First-principles data

When orthorhombic HfTi3(100) surface (space group #44) (thickness t = 7.5 Å) is calculated with PBE (remark: doubtful: it includes the strain energy of another functional's geometry), the specific surface energy is 1.96 J m⁻².

When hexagonal LuS(10-10) surface (space group #194) (thickness t = 15.7 Å) is calculated with r²SCAN, the specific surface energy is 0.96 J m⁻².

When rhombohedral ZrVWC2(11-20) surface (space group #160) (thickness t = 9.3 Å) is calculated with SevenNet-l3i5 (machine-learned potential), the specific surface energy is 3.12 J m⁻².

We ran SevenNet-l3i5 (machine-learned potential) on the (110) surface of BeNi (space group Pm-3m) (5.5 Å film) and found that its specific surface energy is 2.22 J m⁻².